Computed values

r2SCAN meta-GGA run on melt-quenched amorphous InGaZnO4 (quench rate 270 K/ps), O atom (bonded to 2 Ga and 1 Zn; 3.98 Å from the defect) at interstitial H (charge -1; as a hydroxyl; nearest metals Ga at 2.2 Å, Ga at 2.3 Å, Ga at 2.6 Å, Zn at 2.7 Å and Ga at 2.8 Å) (remark: not checked against measurements; a learned potential made the glass; metals trap two of the electrons, and in HSE06 such forms are almost never as stable as charge +1; includes a lasting rearrangement of the glass; without the cell's charged background, about 0.2 eV higher per unit of positive charge; with the core hole its sign may differ) finished: initial-state O 1s binding-energy shift (relative to its element's mean in the defect-free film) = 0.08 eV, initial-state O 1s binding-energy shift (relative to the same atom without the defect) = 0.07 eV